We ran rev-vdW-DF2 on decomposition of adsorbed CNH to adsorbed NH and adsorbed atomic carbon on the Mo(321) surface (remark: not checked against measurements) and found that its energy change of the surface reaction, each species adsorbed on its own is -0.77 eV.
We ran r2SCAN+rVV10 on the reaction [C5H6O2]H* + Hf(NMe2)4 → [C5H6O2]Hf(NMe2)3* + HNMe2 (Hf(NMe2)4 = tetrakis(dimethylamido)hafnium) at a full inhibitor layer of acetylacetone (enol) (bound by Hacac → C5H7O2* + ½ H2; 2.5 per nm²), less one molecule per cell, on bare Ru(0001) (1.57 nm² cell) (remark: not checked against measurements; the separated products may be too high) and found that its reaction energy between isolated reactants and isolated products is -1.74 eV.